Computed values

HSE06 hybrid DFT run on ZnMnO2 (space group I-42d) finished: sizes of the largest moments within atomic spheres (Mn) = 4.03 μB
r2SCAN meta-GGA run on NbWB (niobium tungsten boride) (space group Cmcm, no. 63) finished: resistivity times mean free path along worst axis = 16.6 ×10⁻¹⁶ Ω m²
r2SCAN meta-GGA run on Ca-Ni-Al compound CaNi2Al5 (space group Immm, no. 71) finished: interband ε2 (0.5 eV) = 57, interband ε2 (0.75 eV) = 44, interband ε2 (1 eV) = 37, interband ε2 (1.25 eV) = 24, interband ε2 (1.5 eV) = 16, interband ε2 (2 eV) = 18
HSE06 hybrid DFT run on BiH2O6Re (space group P1, no. 1) finished: calculated least direct gap = 3.48 eV, calculated band gap with spin-orbit coupling = 3.12 eV, calculated least direct gap with spin-orbit coupling = 3.14 eV
r2SCAN+rVV10 run on C18H24CuN2O12 (space group P-1, no. 2) finished: electrons per atom (filled shells, C 2p) = 2.5, band centre from the valence band top (filled shells, C 2p) = -5.60 eV, electrons per atom (filled shells, O 2p) = 4.8, band centre from the valence band top (filled shells, O 2p) = -3.88 eV
r2SCAN+rVV10 run on ScAlCl6 (scandium aluminum chloride) (space group C2, no. 5) finished: field gradient Vzz (Sc) = 0.87 ×10²¹ V/m², field gradient's asymmetry (Sc) = 0.24, quadrupole coupling size (Sc) = 4.62 MHz, highest NQR line (Sc) = 0.983 MHz, field gradient Vzz (Al) = -0.164 ×10²¹ V/m², field gradient's asymmetry (Al) = 0.49
r2SCAN meta-GGA run on CsBa2BiO5 (cesium barium bismuth oxide) (space group Immm, no. 71) finished: energy above hull = 0.0 meV/atom, cohesive energy = 4.43 eV/atom, density = 6.60 g/cm³, formation energy with spin-orbit coupling = -2.020 eV/atom
r2SCAN+rVV10 run on AuInSb2 (gold indium antimonide) (space group P2/m, no. 10) finished: states at Fermi level with spin-orbit coupling = 0.45 per eV per atom
r2SCAN meta-GGA run on Cr2RuC (chromium ruthenium carbide) (space group R3m, no. 160) finished: log moment slope with log volume = 7.44, hydrostatic bulk modulus = 224 GPa
r2SCAN+rVV10 run on Tl2U2SnTe6 (thallium uranium tin telluride) (space group C2/m, no. 12) finished: energy of formation = -0.68 eV/atom
r2SCAN meta-GGA run on Mg-Ag-Ga compound Mg3Ag4Ga (space group R-3m, no. 166) finished: resistivity times mean free path along worst axis = 13.1 ×10⁻¹⁶ Ω m²
r2SCAN meta-GGA run on Cu-Au-Zn compound Cu5Au4Zn (space group C2/m, no. 12) finished: volume = 14.2 Å³/atom
r2SCAN+rVV10 run on AgBr5 (silver bromide) (space group P2_1/m, no. 11) finished: mean Bader charge (Ag) = 0.53 e, mean Bader charge (Br) = -0.11 e
r2SCAN meta-GGA run on Mg-Au-Sn compound Mg8Au2Sn (space group Cm, no. 8), Sn-119 Mossbauer data finished: isomer shift against CaSnO3 or SnO2 (Sn) = 1.94 mm/s, quadrupole splitting (Sn) = -0.26 mm/s, field gradient Vzz (Sn) = 3.06 ×10²¹ V/m², field gradient's asymmetry (Sn) = 0.48
r2SCAN + spin-orbit coupling run on Cs2RbPaF8 (cesium rubidium protactinium fluoride) (space group I-4m2, no. 119) finished: valence spin splitting = 2 meV, conduction spin splitting = 0.00 meV
r2SCAN meta-GGA run on Ba2HfN6P2 (space group R-3m, no. 166) finished: energy of formation = -1.20 eV/atom